Calculated properties

Formula	Space group	Method	Result
α-Rb2Te	Pnma	r2SCAN+rVV10	distance to the next valence band 0.00 eV
Ir₇Al	No. 225	r2SCAN	absorption of a small sphere in water (400 to 700 nm) 9.8 μm²/μm³; absorption of a small sphere in water (700 to 1350 nm) 2.5 μm²/μm³
Ba3CaLa2Cu6O13	Cm	HSE06	sizes of the largest moments within atomic spheres (Cu) 0.67 μB
V4NiGa	Cmmm	r2SCAN	electrons per atom (filled shells, Ga 4p) 2.7; band centre from the Fermi level (filled shells, Ga 4p) -3.37 eV